Formula & Space group & Case & Theory & Valence-band deformation potential [eV] \\
\hline
Cu2WO4 & P-1, no. 2 & - & strained cells' levels (r2SCAN, without spin-orbit coupling) & 2.3 \\
NaPb2LaSe4 & Imma, no. 74 & temperature: 600, bands: hse06, carriers: holes, doping: 19 & strained cells' levels (r2SCAN, without spin-orbit coupling) & 2.1 \\
NaAlSn4Ge & P1, no. 1 & temperature: 900, bands: hse06, carriers: holes, doping: 19 & strained cells' levels (r2SCAN, without spin-orbit coupling) & 2.1 \\
CdZnAs4 & F222 & temperature: 900, bands: hse06, carriers: holes, doping: 19 & strained cells' levels (r2SCAN, without spin-orbit coupling) & 0.7 \\
AgAlGeTe4 & I-4 & temperature: 600, bands: hse06, carriers: holes, doping: 19 & strained cells' levels (r2SCAN, without spin-orbit coupling) & 3.1 \\
GaGe2SbTe6 & R3, no. 146 & temperature: 600, bands: hse06, carriers: holes, doping: 19 & strained cells' levels (r2SCAN, without spin-orbit coupling) & 2.2 \\
MgCdSe4 & P21/c, no. 14 & temperature: 600, bands: hse06, carriers: holes, doping: 19 & strained cells' levels (r2SCAN, without spin-orbit coupling) & 1.1 \\
LuAuSi & F-43m & temperature: 300, bands: hse06, carriers: holes, doping: 19 & strained cells' levels (r2SCAN, without spin-orbit coupling) & 2.6 \\
CdZnTe2 & R3m, no. 160 & temperature: 600, bands: hse06, carriers: holes, doping: 19 & strained cells' levels (r2SCAN, without spin-orbit coupling) & 2.2 \\
Se5S & C2 & temperature: 600, bands: hse06, carriers: holes, doping: 19 & strained cells' levels (r2SCAN, without spin-orbit coupling) & 2.0 \\
chalcopyrite BeSnAs2 & I-42d & - & strained cells' levels (r2SCAN, without spin-orbit coupling) & 2.2 \\
NaTaSe2 & P63/mmc, no. 194 & temperature: 300, bands: hse06, carriers: holes, doping: 19 & strained cells' levels (r2SCAN, without spin-orbit coupling) & 2.5 \\